Computed values

Calculations on Rb2AuCd (space group Cmcm) with r2SCAN+rVV10 yield a net moment of 0.0 μB/atom. With r²SCAN, we obtain for NaCl-type HgO a net moment of 0.0 μB/atom. Calculations on YTa3N6 (space group P21/m) with GGA-PBEsol yield a net moment of 0.0 μB/atom. Calculations on Cd2SbBr (space group I-42d) with r2SCAN+rVV10 yield a net moment of 0.0 μB/atom.